formula  symmetry  theory  remark  result
NiSc2S4  C2/m  optB86b-vdW  not the ground state  reciprocal of the direction-averaged inverse hole effective mass 0.947 m₀; maximum local spin moment 1.234 μ_B
monoclinic Ga2AlSbAs2  Cm, monoclinic  MS-PBEl  -  reciprocal of the direction-averaged inverse hole effective mass 0.132 m₀
monoclinic Mg3BiI3  Pm, monoclinic  DFT (LDA)  -  reciprocal of the direction-averaged inverse hole effective mass 0.291 m₀
rhombohedral ScNaSSe  R3m, rhombohedral  DFT (LDA)  doubtful  reciprocal of the direction-averaged inverse hole effective mass 0.406 m₀
monoclinic CsLiZnS2  C2/c, monoclinic  DFT-HSE06  -  reciprocal of the direction-averaged inverse hole effective mass 0.707 m₀
trigonal Sc3GaAl2N6  P-3m1, trigonal  TASK  -  reciprocal of the direction-averaged inverse hole effective mass 0.682 m₀
rhombohedral PbB2HfS6  R-3, rhombohedral  DFT-r2SCAN  -  reciprocal of the direction-averaged inverse hole effective mass 0.634 m₀
rhombohedral TlTaF6  R-3, rhombohedral  TM  doubtful  reciprocal of the direction-averaged inverse hole effective mass 0.975 m₀
trigonal CsKCd2As2  P-3m1, trigonal  TASK  -  reciprocal of the direction-averaged inverse hole effective mass 0.112 m₀
tetragonal Na2ZnGeTe4  I-4, tetragonal  DFT-PBEsol  -  reciprocal of the direction-averaged inverse hole effective mass 0.368 m₀; elastic stiffness constant C11 44.10 GPa; elastic stiffness constant C12 21.29 GPa; elastic stiffness constant C13 19.56 GPa; elastic stiffness constant C33 16.86 GPa
rhombohedral Na4BaAs2  R-3m, rhombohedral  DFT-PBEsol  -  reciprocal of the direction-averaged inverse hole effective mass 0.612 m₀; modulus of rigidity (Hill average) 17.67 GPa; Young's modulus (Voigt–Reuss–Hill average) 43.82 GPa; elastic stiffness constant C11 59.63 GPa; elastic stiffness constant C12 19.64 GPa
cubic AlVO4  F-43m, cubic  BLYP  doubtful  reciprocal of the direction-averaged inverse hole effective mass 1.850 m₀
HgZn4STe4  R3m  DFT-r2SCAN  doubtful: the gap is so narrow that the bands may be inverted  reciprocal of the direction-averaged inverse hole effective mass 0.169 m₀
tetragonal Ag2CdSiS4  I-42m, tetragonal  DFT-PBEsol  doubtful: two programs disagree under PBEsol  reciprocal of the direction-averaged inverse hole effective mass 0.877 m₀
tetragonal KLiTe  P4/nmm, tetragonal  PBEsol+D3(BJ)  doubtful  reciprocal of the direction-averaged inverse hole effective mass 0.584 m₀
Na3Sr3Zn3Bi2As  Imm2  DFT-r2SCAN  -  reciprocal of the direction-averaged inverse hole effective mass 0.212 m₀; highest zone-center phonon frequency of the computed cell 162.1 1/cm; ΔE_mix vs. F-43m NaSrZnBi and F-43m NaSrZnAs -7.829 meV per atom
orthorhombic Ga2Te5  Cmc2_1, orthorhombic  DFT (LDA)  doubtful  reciprocal of the direction-averaged inverse hole effective mass 0.750 m₀
trigonal ZnSiN2  P3m1, trigonal  AM05  -  reciprocal of the direction-averaged inverse hole effective mass 0.665 m₀
rhombohedral KAg2BiCl6  R-3, rhombohedral  DFT-PBEsol  doubtful  reciprocal of the direction-averaged inverse hole effective mass 3.244 m₀
tetragonal Na2RuO2Cl4  I4/mmm, tetragonal  DFT-PBEsol  doubtful  reciprocal of the direction-averaged inverse hole effective mass 2.084 m₀
trigonal Cd2HgZn3Te6  P3m1, trigonal  EV93  -  reciprocal of the direction-averaged inverse hole effective mass 0.255 m₀
monoclinic Cd2Mg4SOTe4  C2, monoclinic  DFT-r2SCAN  doubtful  reciprocal of the direction-averaged inverse hole effective mass 0.422 m₀
Ag2HfCl2Br4  C2/m  DFT-r2SCAN  -  reciprocal of the direction-averaged inverse hole effective mass 2.128 m₀
tetragonal CsKTe  P4_2/mmc, tetragonal  DFT-r2SCAN  -  reciprocal of the direction-averaged inverse hole effective mass 1.908 m₀
trigonal Hf3S4Se2  P31m, trigonal  r2SCAN+rVV10  -  reciprocal of the direction-averaged inverse hole effective mass 0.350 m₀
monoclinic Li2Ga2SeTe3  C2, monoclinic  DFT (LDA)  -  reciprocal of the direction-averaged inverse hole effective mass 0.329 m₀
triclinic ScIn2AuO6  P-1, triclinic  SOGGA11  doubtful  reciprocal of the direction-averaged inverse hole effective mass 1.884 m₀
In3GaAlAs5  Cm  DFT-r2SCAN  -  reciprocal of the direction-averaged inverse hole effective mass 0.102 m₀
trigonal CdPb2Se3  P-3m1, trigonal  rMS-RPBEl  -  reciprocal of the direction-averaged inverse hole effective mass 0.375 m₀
MgPb3S2Se2  R-3m  BEEF-vdW  -  reciprocal of the direction-averaged inverse hole effective mass 0.218 m₀
monoclinic BaSrHfPtO6  Cm, monoclinic  DFT-PBEsol  doubtful  reciprocal of the direction-averaged inverse hole effective mass 2.187 m₀
monoclinic CaMgK2I6  Pm, monoclinic  rVV10  -  reciprocal of the direction-averaged inverse hole effective mass 1.073 m₀; modulus of rigidity (Hill average) 5.75 GPa; Young's modulus (Voigt–Reuss–Hill average) 15.55 GPa; polycrystalline Poisson's ratio ν (Hill average) 0.352; polycrystalline P-wave velocity 2.567 km/s